First-principles data

## GdIr3O6(10-1) surface (C2/m)
r²SCAN results
surface energy: 1.40 J/m2

## BiO2SeY(010) surface (Cmcm)
r²SCAN results
surface energy: 0.81 J/m2